DFT results

Task: estimate the PBEsol result for the Ge9C(11-20) surface (R3m) (7.8-Å-thick slab).
Answer: surface energy 0.86 J/m2

Task: estimate the LDA result for the CuHf2Ge2(100) surface (C2/m) (8.9-Å-thick slab).
Answer: density of states within about 0.2 eV of the Fermi level 0.605 states/eV per atom

Task: estimate the B1WC result for a neutral sulfur vacancy defect (Vac_S) (site 6 of 6) in HgCd7S6Te2 (P3m1) (48 atoms/cell).
Answer: calculated widest gap near the Fermi level 0.865 eV and calculated gap between filled and empty levels 0.865 eV

Q: What does HSE06 give for the (10-10) surface of PtB (P-3m1) (13.3 Å film) (remark: doubtful)?
A: The work function is 5.53 eV.

Q: What does PBEsol give for a neutral strontium-on-calcium antisite (Sr_Ca) in CaSrSi (P31m) (27-atom simulation cell, with respect to the elemental phases)?
A: The formation energy is 0.29 eV.

Task: estimate the PBEsol result for Se substituting for Te in Hf6NiTe2 (P31m) (1 in 6).
Answer: substitution energy -0.57 eV

Task: estimate the HSE06 result for the Pt2CoFe(010) surface (Cm) (5.4-Å-thick slab).
Answer: work function 4.67 eV

Q: What does r²SCAN0 give for a phosphorus atom occupying an oxygen lattice site (P_O) (site 1 of 4) in potassium pentavanadate (P31m) (1 out of 28)?
A: The calculated gap between filled and empty levels is 1.850 eV, the net spin moment of the cell is 1 μB and the largest spin moment on one atom is 0.550 μB.

Q: What does HSE06 give for Ta substituting for Sn in CoSn2 (I4/mcm) (1 in 16)?
A: The substitution energy is 0.15 eV.

Q: What does r2SCAN give for the Al3NiRu2(110) surface (P4/mmm) (6.3-Å-thick slab)?
A: The work function is 4.82 eV.

Q: What does r2SCAN give for a germanium atom occupying a phosphorus lattice site (Ge_P) in ferric orthophosphate (C2) (1 out of 4) (remark: doubtful)?
A: The net spin moment of the cell is 0.126 μB and the largest spin moment on one atom is 4.051 μB.

Q: What does r²SCAN0 give for SnGeO4 (Cmmm)?
A: The calculated widest gap near the Fermi level is 4.214 eV and the calculated gap between filled and empty levels is 4.214 eV.